{"formula": "La2CoIn8", "sg": "P4/mmm, tetragonal", "xc": "r²SCAN+rVV10", "remark": "doubtful: it includes the strain energy of another functional's geometry", "formation enthalpy [eV/atom]": -0.44}
{"formula": "Hg2ZnTe3", "sg": "P-3m1, trigonal", "xc": "PET-OMAD-S (machine-learned potential)", "formation enthalpy [eV/atom]": -0.09}